Calculated properties

Formula & Symmetry & Functional & Remark & Result & experiment \\
\hline
vanadyl molybdate (VMoO$_{5}$) & P4/n & r2SCAN+U+rVV10 & - & mean Bader basin volume (V) 7.4 Å³; mean Bader basin volume (Mo) 10.6 Å³; mean Bader basin volume (O) 14.1 Å³ & - \\
Ti$_{5}$Zr$_{5}$Ge$_{6}$ & Amm2 & r2SCAN & - & resistivity times mean free path along worst axis 32.9 ×10⁻¹⁶ Ω m² & - \\
TaTe$_{3}$ & P2$_{1}$/m & r2SCAN+rVV10 & - & nearest neighbours (Ta–Te) 2.83 Å; nearest neighbours (Te–Te) 2.85 Å & - \\
Te6O11Cl2 & Cmcm & r2SCAN+rVV10 & - & energy above hull 0.0 meV/atom; cohesive energy 3.68 eV/atom; density 5.52 g/cm³; formation energy with spin-orbit coupling -1.087 eV/atom & density = 5.52 g/cm³ (X-ray density) \\
PdNiScSi$_{3}$ & I4/mmm & r2SCAN & - & quadrupole coupling size (Ni) 12.8 MHz; highest NQR line (Ni) 6.42 MHz; field gradient Vzz (Pd) -1.14 ×10²¹ V/m²; field gradient's asymmetry (Pd) 0.00; quadrupole coupling size (Pd) 18.2 MHz; highest NQR line (Pd) 5.45 MHz & - \\
Pd$_{2}$RhMg$_{3}$ & P4/mmm & r2SCAN & - & colour CIELAB (L*) 83; colour CIELAB (a*) 2; colour CIELAB (b*) 8; colour CIELAB (C*) 8 & - \\
europium iron phosphide EuFe$_{4}$P$_{12}$ & Im$\bar{3}$, cubic & r2SCAN & metallic, and in good metals electrons carry most of the heat & bulk over shear modulus 1.19; longitudinal sound speed 7.96 km/s; transverse sound speed 5.01 km/s; mean sound speed 5.51 km/s; Debye temperature 682 K; minimum lattice thermal conductivity 1.7 W/(m K) & - \\
BiZn$_{2}$Pd$_{9}$ & P4/mmm & r2SCAN & - & reflectance (450 nm) 64 %; reflectance (550 nm) 65 %; reflectance (633 nm) 65 %; reflectance (650 nm) 66 % & - \\